Relaxed structures from a DFT study of the gas-phase protolysis Ni(CH2CHCH2)Cp + CH3CH2OH → Ni(CH2CHCH2)(CH3CH2O) + CpH

They can include metastable forms and fragments. Learned potentials proposed many of the starting structures.

The products' complex (10 C, 16 H, 1 Ni and 1 O atoms, singlet), relaxed in ωB97X-D3(BJ):
28
pbc="F F F"
Ni 0.389 0.116 -0.261
C 0.285 2.031 -0.887
H 0.664 1.917 -1.91
H -0.626 2.622 -0.773
C 1.171 1.898 0.194
H 0.891 2.289 1.179
C 2.177 0.917 0.092
H 2.747 0.624 0.975
H 2.666 0.733 -0.873
C -2.639 0.747 0.295
H -2.998 1.119 1.257
C -2.956 1.235 -0.92
H -3.606 2.089 -1.125
C -2.257 0.44 -1.989
H -2.99 -0.095 -2.622
C -1.448 -0.563 -1.205
H -0.964 -1.442 -1.634
C -1.717 -0.395 0.134
H -1.434 -1.096 0.919
C 1.757 -1.924 2.244
H 0.841 -2.401 2.631
H 2.622 -2.35 2.781
H 1.699 -0.849 2.481
C 1.864 -2.14 0.734
H 1.934 -3.231 0.542
H 2.824 -1.713 0.372
O 0.763 -1.643 0.041
H -1.661 1.066 -2.674
